Calculated properties

compound & case & theory & remark & net f spin on the atom (in its PAW sphere) [electrons] \\
\hline
alpha-Al$_{2}$O$_{3}$ & Ge–Zr defect pair (Ge$_\text{Al}$–Zr$_\text{Al}$), charge +1, spin 1/2, about C3 symmetry, nucleus: Zr with 6 O at 2.04 to 2.08 Å, part of the defect, 2.74 Å from the atom with the most spin & DFT-HSE06 & this charge is never the stable one & 0.001 \\